Calculated properties

WO3 in P21/c, P on O's site, on the 4e site with 2 W neighbours at a mean 1.97 Å | DD-RSH-CAM (remark: this charge state isn't settled) | shortest P–O bond length, q = +3: 1.63 Å | displacement of P from the lattice site in charge state +3: 1.66 Å | shortest P–O bond length, q = +2: 1.63 Å | displacement of P from the lattice site in charge state +2: 1.69 Å
ordered Hf0.5Zr0.5O2 in P21, No. 4, O-site P, an ordered alloy, on the 2a site with 2 Zr + 1 Hf + 1 O neighbours at a mean 2.21 Å | DD-RSH-CAM | shortest P–O bond length, q = +5: 1.58 Å | displacement of P from the lattice site in charge state +5: 1.46 Å | shortest P–O bond length, q = +3: 1.63 Å | displacement of P from the lattice site in charge state +3: 1.16 Å | shortest P–O bond length, q = +1: 1.71 Å | displacement of P from the lattice site in charge state +1: 0.78 Å
cubic SrTiO3, Sr-site P | DD-RSH-CAM (remark: this charge state isn't settled) | shortest P–O bond length, q = +3: 1.49 Å | displacement of P from the lattice site in charge state +3: 1.12 Å | shortest P–O bond length, q = +1: 1.64 Å | displacement of P from the lattice site in charge state +1: 1.04 Å
ZnO, P interstitial | DD-RSH-CAM (remark: this charge state isn't settled) | shortest P–O bond length, q = +5: 1.53 Å | shortest P–O bond length, q = +4: 1.53 Å | shortest P–O bond length, q = +1: 1.58 Å | shortest P–O bond length, q = 0: 1.59 Å
ZnInGaO4 in R3m, No. 160, O-site P, on the 3a site with 3 Ga neighbours at a mean 1.91 Å | DFT (r2SCAN) | shortest P–O bond length, q = +5: 1.53 Å | displacement of P from the lattice site in charge state +5: 1.52 Å | shortest P–O bond length, q = +3: 1.55 Å | displacement of P from the lattice site in charge state +3: 1.84 Å | shortest P–O bond length, q = +1: 1.66 Å | displacement of P from the lattice site in charge state +1: 0.70 Å
ferroelectric LiTaO3, Li-site P | hybrid DFT (HSE06) (remark: this charge state isn't settled) | shortest P–O bond length, q = +4: 1.70 Å | displacement of P from the lattice site in charge state +4: 0.33 Å | shortest P–O bond length, q = +2: 1.60 Å | displacement of P from the lattice site in charge state +2: 1.25 Å
monoclinic HfO2 in P21/c, P on Hf's site | hybrid DFT (HSE06) | shortest P–O bond length, q = +1: 1.53 Å | displacement of P from the lattice site in charge state +1: 0.67 Å | shortest P–O bond length, q = -1: 1.63 Å | displacement of P from the lattice site in charge state -1: 0.59 Å
Pb2ZrTiO6 in R3m, No. 160, Pb-site P, on the 3a site with 9 O neighbours at a mean 2.77 Å | hybrid DFT (HSE06) (remark: this charge state isn't settled) | shortest P–O bond length, q = +3: 1.51 Å | displacement of P from the lattice site in charge state +3: 1.10 Å | shortest P–O bond length, q = +1: 1.64 Å | displacement of P from the lattice site in charge state +1: 0.79 Å | shortest P–O bond length, q = 0: 1.64 Å | displacement of P from the lattice site in charge state 0: 0.77 Å
tetragonal BaTiO3 in P4mm, No. 99, Ba-site P | DD-RSH-CAM (remark: the perfect host is probably unstable at 0 K; this charge state isn't settled) | shortest P–O bond length, q = +3: 1.44 Å | displacement of P from the lattice site in charge state +3: 1.27 Å | shortest P–O bond length, q = +1: 1.64 Å | displacement of P from the lattice site in charge state +1: 1.16 Å
α-quartz GeO2 in P3121, P on O's site | hybrid DFT (HSE06) | shortest P–O bond length, q = +5: 1.55 Å | displacement of P from the lattice site in charge state +5: 1.22 Å | shortest P–O bond length, q = +4: 1.51 Å | displacement of P from the lattice site in charge state +4: 2.16 Å | shortest P–O bond length, q = +3: 1.55 Å | displacement of P from the lattice site in charge state +3: 0.85 Å
anatase (TiO2), Ti-site P | hybrid DFT (HSE06) | shortest P–O bond length, q = +1: 1.70 Å | displacement of P from the lattice site in charge state +1: 0.00 Å